First-principles data

At the hybrid DFT (HSE06) level, an In substitutional on Ga (In_Ga) in cubic gallium monoarsenide shows a distance from the In atom to its nearest neighbour, As (charge 0) of 2.57 Å and a displacement of the In atom from the lattice site (charge 0) of 0.03 Å.